{"formula": "Ta4SrC4(1 2 1) surface", "sg": "I4/m, tetragonal", "xc": "PBEsol", "specific surface energy [J m-2]": 2.26}